DFT-r2SCAN run on SrMgSnO₄ [Pmc2₁, #26] finished: volume = 12.2 A^3/atom
DFT-r2SCAN run on CoRu₂B [Pnma, #62] finished: largest local moment = 1.49 Bohr magnetons, μ_0M_s = 0.00 T, absolute DOS spin polarization at EF = 0.00 %, E(lowest non-FM order) − E(FM) = -18 meV per magnetic atom
HSE06, of the electrons alone, at long wavelengths run on TiO₂ [P3̄1m, #162] finished: Δn = 0.152, refractive index n = 2.467 [experiment: TiO2 (anatase, I41/amd): refractive index = 2.52 (powder, pigment); TiO2 (phase not stated): size of the birefringence = 0.287 (single crystal)]
r2SCAN+DMFT at 600 K with no U on the anions run on perovskite GdNiO₃ [Pnma, #62], double counting: following, bands: r2scan, kelvin: 600, wavelength: 633 finished: DMFT-calculated reflectivity R at λ = 633 nm = 25 %, α(633 nm) from DMFT = 23.0 per μm, optical absorption edge of the insulator at α = 5 μm⁻¹ from dynamical mean-field theory = 0.5 eV, DMFT solar absorptance of a 200 nm film = 97 %